Simulation summary

Task: estimate the PET-OMAD-S (machine-learned potential) result for Ba2Sr2Ca3 (space group P-1) (remark: without LO-TO splitting).
Answer: highest zone-center phonon 126 cm⁻¹

Task: estimate the r²SCAN result for a mercury-for-aluminum substitution (next to 5 Al and 6 Cu) in eta2-AlCu (on 1 of 15 sublattice sites).
Answer: lattice constant a 12.05 Å, lattice constant b 4.076 Å, lattice constant c 6.909 Å, mean distance from the doped site to its 11 nearest neighbours 2.794 Å and change in volume per atom 1.479 %

Q: What does r²SCAN give for the (10-11) surface of CoPt4 (space group R-3m) (4.7 Å film)?
A: The work function is 5.7 eV.

Task: estimate the r2SCAN+rVV10 result for the (110) surface of K3Sb2 (space group C2/c) (12.9 Å film).
Answer: work function 2.5 eV

Task: estimate the LDA result for BaSrPbS4 (space group P2_1/m).
Answer: electron effective mass 0.39 electron masses

Task: estimate the r²SCAN result for a neutral gold antisite on the selenium site in Cs5AuO2Se (space group P4/mmm) (simulation box of 36 atoms).
Answer: net spin moment of the cell 1 μB and largest spin moment on one atom 0.062 μB

Task: estimate the EV93 result for a (100)-oriented surface of zirconium titanate (ZrTiO4) (space group P-42_1m) (film 4.7 angstroms in thickness).
Answer: electron affinity 3.4 eV

Q: What does HSE give for an iodine-for-tellurium substitution in Y5Ni2Te (space group Fmmm) (on 1 of 4 sublattice sites)?
A: The substitution energy is 1.4 eV.

Q: What does r²SCAN give for the neutral palladium vacancy in PdNi2Ge2Si (space group P4mm) (24-atom supercell, elemental reference states)?
A: The formation energy is 1.3 eV.

Q: What does PET-OMat-S (machine-learned potential) give for a (100)-oriented Si2CGe surface (space group Fmm2) (film 5.2 angstroms in thickness)?
A: The surface energy is 1.1 J/m².

Task: estimate the r²SCAN result for a (100)-oriented Ta4Pt surface (space group I4/m) (film 3.5 angstroms in thickness).
Answer: surface energy 2.5 J/m²

Task: estimate the HSEsol result for a (001)-oriented Zr2InN surface (space group Cmcm) (film 4.6 angstroms in thickness).
Answer: computed band gap 0.0 eV

Q: What does HSE give for a neutral scandium antisite on the sulfur site in ScZrS (space group P4/nmm) (simulation box of 24 atoms)?
A: The density of states within about 0.4 eV of the Fermi level is 0.553 states/eV per atom.

Q: What does LDA give for a neutral Se vacancy in Sn2Ge2SeTe3 (space group R3m) (32-atom cell) (remark: doubtful)?
A: The computed gap between filled and empty levels is 0.000 eV.

Task: estimate the r²SCAN result for Y2Sc2CdIn11 (space group Cm) (close pair).
Answer: density of states within about 0.4 eV of the Fermi level 0.399 states/eV per atom

Task: estimate the rMS-RPBEl result for a film, in (001) orientation, of columbium (Nb) (roughly 14 Å in thickness, outermost Nb sites occupied by Ti).
Answer: computed band gap 0.0 eV